Calculated properties

Crystal; Space group; Theory; Result
YZr3Rh4; R-3m; r²SCAN; D(EF) 0.47 per eV per atom
CoP4O12; C2/c; r2SCAN+U; "formation energy relative to the convex hull 80 meV/atom; density 3.00 g cm⁻³"